Calculated properties

PBEsol on r²SCAN geometries run on Si3N4 (silicon nitride), N primary knock-on atom (PKA), β-Si3N4 structure, on a threefold axis, bonded to 3 Si, 182-atom cell at 0 K, kicked about 3° off the line of one of its bonds, towards that neighbour, 3° from pointing at a bonded neighbour, 87° from the c axis, on a line that passes 0.1 Å from the Si atom 1.7 Å ahead, one trajectory after a recoil of 51.4 eV (remark: not checked against measurements) finished: maximum potential energy along the trajectory relative to the perfect crystal = 38.09 eV
r²SCAN molecular dynamics run on InGaZnO4 (IGZO), O primary knock-on atom (PKA), layered, Ga/Zn-ordered structure, axes b < a < c, bonded to 2 Ga and 2 Zn, 182-atom cell at 0 K, kicked along [0.73 1 0.09], 38° from pointing at a bonded neighbour, on a line that passes 0.5 Å from the O atom 3.2 Å ahead, one trajectory after a recoil of 15.7 eV (remark: may be off, as a trajectory didn't conserve energy well; may depend on the k-points and the cell's size) finished: potential energy relative to the perfect crystal at 313.27 fs = 9.18 eV, potential energy relative to the perfect crystal at 470.76 fs = 8.29 eV
r²SCAN molecular dynamics run on InP (indium phosphide) [F-43m], P primary knock-on atom (PKA), bonded to 4 In, 144-atom cell at 0 K, kicked about 3° off [111], 68° from pointing at a bonded neighbour, on a line that passes 2.2 Å from the In atom 4.4 Å ahead, one trajectory after a recoil of 9.09 eV finished: potential energy relative to the perfect crystal at 437.81 fs = 6.86 eV
r²SCAN molecular dynamics run on InGaAs2, recoiling In atom, CuAu-ordered zinc blende structure, bonded to 4 As, 144-atom cell at 0 K, kicked about 3° off [001], 50° from pointing at a bonded neighbour, on a line that passes 2.0 Å from the As atom 1.7 Å ahead, one trajectory after a recoil of 18.8 eV finished: potential energy relative to the perfect crystal at 74.12 fs = 8.61 eV, potential energy relative to the perfect crystal at 112.09 fs = 11.42 eV, potential energy relative to the perfect crystal at 166.35 fs = 13.24 eV, potential energy relative to the perfect crystal at 254.4 fs = 12.70 eV, potential energy relative to the perfect crystal at 375.89 fs = 13.38 eV, potential energy relative to the perfect crystal at 563.39 fs = 11.77 eV
r²SCAN run on AlAs (aluminum arsenide) [F-43m], Al primary knock-on atom (PKA), bonded to 4 As, 144-atom cell at 0 K, kicked along [-1 0.15 0.55], 46° from pointing at a bonded neighbour, on a line that passes 1.1 Å from the As atom 4.6 Å ahead, one trajectory after a recoil of 29.7 eV (remark: not checked against measurements) finished: maximum potential energy along the trajectory relative to the perfect crystal = 22.44 eV
RPBE on r²SCAN geometries run on BN [F-43m], recoiling B atom, bonded to 4 N, 184-atom cell at 0 K, kicked about 3° off [100], 53° from pointing at a bonded neighbour, on a line that passes 0.2 Å from the B atom 3.6 Å ahead, one trajectory after a recoil of 35.7 eV (remark: not checked against measurements) finished: maximum potential energy along the trajectory relative to the perfect crystal = 26.93 eV
r²SCAN molecular dynamics run on GaSb (gallium antimonide) [F-43m], Ga primary knock-on atom (PKA), bonded to 4 Sb, 144-atom cell at 0 K, kicked along [-1 0.15 0.55], 46° from pointing at a bonded neighbour, on a line that passes 1.2 Å from the Sb atom 4.9 Å ahead, one trajectory after a recoil of 24.8 eV finished: potential energy relative to the perfect crystal at 653.06 fs = 13.24 eV, potential energy relative to the perfect crystal at 976.9 fs = 11.90 eV, potential energy relative to the perfect crystal at 1464.4 fs = 9.01 eV, potential energy relative to the perfect crystal at 2196.99 fs = 5.02 eV
HSE06 on r²SCAN geometries run on WS2 (tungsten disulfide), S primary knock-on atom (PKA), 2H polytype, bonded to 3 W, 150-atom cell at 0 K, at r2SCAN+rVV10's lattice, kicked along [-1 0.24 0.76 0.03], 38° from pointing at a bonded neighbour, on a line that passes 0.9 Å from the S atom 3.0 Å ahead, one trajectory after a recoil of 20.6 eV (remark: not checked against measurements) finished: maximum potential energy along the trajectory relative to the perfect crystal = 16.80 eV